{"formula": "tetragonal TlInTe2", "sg": "I4/mcm", "xc": "MPB, on r2SCAN+rVV10 with the gap of HSE06", "remark": "the shortest wavelength that was tried", "min. wavelength for anomalous dispersion (negative β2) in a waveguide [nm]": 1471}
{"formula": "VFeSbO6", "sg": "P42nm, tetragonal", "xc": "r2SCAN+U+rVV10", "largest site-resolved magnetic moment [Bohr magnetons]": 4.00, "net magnetization [T]": 0.00, "energy of the lowest non-ferromagnetic order relative to the ferromagnetic state [meV per magnetic atom]": -27}
{"formula": "Er3GaTe2", "sg": "Immm", "xc": "HSE06 hybrid DFT", "remark": "4f levels left out", "calculated energy gap [eV]": 0.00}
{"formula": "Magnéli phase V6O11", "case": "gap: HSE06, wavelength: 193, period: 100, width: 30, height: 250", "xc": "r2SCAN+rVV10, with independent particles", "optical constant n of the film at a wavelength of 193 nm": 2.15, "k (film, λ = 193 nm)": 1.22}
{"formula": "ZnCu2SiTe2Se2", "sg": "C2, monoclinic", "xc": "Boltzmann equation in r2SCAN", "wave-like tunneling fraction of the lattice thermal conductivity at 300 K from the Boltzmann transport equation with r2SCAN [%]": 1.44, "max-to-min anisotropy ratio of the phonon thermal conductivity at 300 K from r²SCAN BTE calculations": 1.17, "κ_lat along the lowest-conductivity axis (T = 300 K, BTE, r²SCAN) [W/m·K]": 5.21, "average frequency-normalised phonon linewidth at 300 K (Boltzmann transport, r2SCAN) [%]": 1.67, "mean phonon thermal conductivity at 300 K calculated with the r2SCAN functional [W/m·K]": 5.75}
{"formula": "Zn2SiO5", "sg": "Imm2, orthorhombic", "case": "(101) slab", "xc": "r2SCAN meta-GGA", "surface energy per unit area [J m⁻²]": 0.71}
{"formula": "ordered Mg0.4Cd0.2Zn0.4Te", "sg": "I-4m2, tetragonal", "xc": "r2SCAN+rVV10", "rigidity modulus [GPa]": 17, "Young's modulus [GPa]": 44}
{"formula": "CuLaBaTe3", "sg": "Pnma, orthorhombic", "xc": "DD-r2SCANH with spin-orbit coupling", "calculated energy gap [eV]": 1.48}
{"formula": "HfRhSi", "sg": "Pnma", "case": "(112) surface", "xc": "r2SCAN meta-GGA", "work function [eV]": 4.35}
{"formula": "CdSiP2", "sg": "I-42d, tetragonal", "xc": "a model fitted to full electron-phonon transport (PBEsol, on bands fitted to HSE06's, with spin-orbit coupling)", "(S²σ)_max for holes [μW/(cm K²)]": 11}
{"formula": "Lu2MoO6", "sg": "P321", "xc": "r2SCANh", "mean atomic volume [Å³/atom]": 12.7}
{"formula": "Sr2Ni5Zn5", "sg": "Pmmm", "case": "(012) surface, no spin", "xc": "r2SCAN meta-GGA", "work function [eV]": 3.28}
{"formula": "Ag4GeO4", "sg": "P42/n", "xc": "AMSET without the carriers' screening of phonons (r2SCAN's bands fitted to HSE06's, with spin-orbit coupling)", "ratio of POP to total scattering rate for holes in the pristine crystal at T = 600 K [%]": 94, "AMSET peak σS² along the most favorable axis divided by σS² along the least favorable axis at equal p-type doping and 600 K": 1.4, "p-type PF_max (AMSET, best axis, 600 K) [μW/(cm K²)]": 6.2, "p-type conductivity at p = 10¹⁹ cm⁻³ and 600 K (AMSET) [S/cm]": 7, "AMSET-calculated mobility at 600 K for a hole concentration of 10¹⁹ cm⁻³ [cm²/(V s)]": 4}
{"formula": "Sc2AsSe", "sg": "R-3m, rhombohedral", "xc": "linear response in r2SCAN", "electron-phonon coupling constant": 0.28}
{"formula": "BaGa2O4", "sg": "P21/m", "xc": "r2SCAN meta-GGA", "highest principal lattice thermal conductivity (LTC) at 300 K from an r2SCAN phonon BTE calculation [W/m·K]": 7.96}
{"formula": "NiBaF4", "sg": "Cmc21, orthorhombic", "xc": "r2SCAN+U", "largest site-resolved magnetic moment [Bohr magnetons]": 1.73, "net magnetization [T]": 0.00, "energy of the lowest non-ferromagnetic order relative to the ferromagnetic state [meV per magnetic atom]": -30, "experiment": "ordered moment 1.96 μB (orthorhombic, for Ni, 4.2 K)"}